| crystal | case | functional | min. nonbonded d(Ge···S), Ge in adsorbate, S in surface [angstrom] | largest-magnitude change in Ge-H bond length on adsorption (signed) [angstrom] |
|---|---|---|---|---|
| GeH<sub>4</sub> adsorbed on monolayer WS<sub>2</sub> (freestanding) | adsorbed without dissociation, 0.72/nm² | r2SCAN+rVV10 | 3.52 | 0.003 |